Simulation summary

Q: What does r2SCAN+rVV10 give for the band of the rock of CH3 bonded to C (the highest in wavenumber of 3 such; 4 modes per cell) at the reacting site after the step O-H* + Mo(NtBu)2(NMe2)2 → O-Mo(NtBu)2(NMe2)* + HNMe2 on α-cristobalite SiO2(101) with 4.9 single silanols per nm² (1.6 nm² cell) (remark: the product may have lower forms)?
A: The fraction of the band's vibrational character from the assigned motion is 74 %.

Q: What does r2SCAN+rVV10 give for the band of the symmetric B-Cl stretch of Cl bonded to B (mixed with the Si-B stretch of B bonded to two Cl and Si; motion of the slab's own bonds; the lower in wavenumber of 2 such; one mode per cell) at the reacting site after the step Si-H* + BCl3 → Si-BCl2* + HCl on Si(100)-(2×1)-H phase with all dimers doubly occupied as H–Si–Si–H (cell area 1.2 nm²) (remark: the product may have lower forms; less sure, as it couples to atoms that were held)?
A: The fraction of the band's vibrational character from the assigned motion is 46 %.

Task: estimate the r2SCAN+rVV10 result for the band of the wag of NH2 bonded to Si (one mode per cell) at the reacting site after the step N-H* + SiMe3(NMe2) → N-SiMe3* + HNMe2 on β-Si3N4(10-10) covered with NH2 (4.5 nm⁻²) and NH (4.5 nm⁻²) (cell area 1.3 nm²) (remark: the product may have lower forms; less sure, as it couples to atoms that were held).
Answer: fraction of the band's vibrational character from the assigned motion 67 %